Cs4U2V2O13 (Pmmn) by r2SCAN meta-GGA -> field gradient Vzz (U) 60.1 ×10²¹ V/m², field gradient's asymmetry (U) 0.62, field gradient Vzz (V) 2.49 ×10²¹ V/m², field gradient's asymmetry (V) 0.98, quadrupole coupling size (V) 3.13 MHz, highest NQR line (V) 0.601 MHz
Au4InGe (C2/m) by r2SCAN meta-GGA -> field gradient Vzz (In) 12.7 ×10²¹ V/m², field gradient's asymmetry (In) 0.71, quadrupole coupling size (In) 237 MHz, highest NQR line (In) 37.8 MHz, field gradient Vzz (Ge) -7.34 ×10²¹ V/m², field gradient's asymmetry (Ge) 0.96
C18H30Cl2O2P2PtS2 (P-1) by r2SCAN+rVV10 -> field gradient Vzz (S) 17.2 ×10²¹ V/m², field gradient's asymmetry (S) 0.54, quadrupole coupling size (S) 28.9 MHz, highest NQR line (S) 15.1 MHz, field gradient Vzz (Cl) 21.2 ×10²¹ V/m², field gradient's asymmetry (Cl) 0.10
RbSb(PO4)2 (P-3) by r2SCAN meta-GGA -> field gradient Vzz (Rb) 5.51 ×10²¹ V/m², field gradient's asymmetry (Rb) 0.00, quadrupole coupling size (Rb) 17.8 MHz, highest NQR line (Rb) 8.89 MHz, field gradient Vzz (Sb) -0.83 ×10²¹ V/m², field gradient's asymmetry (Sb) 0.00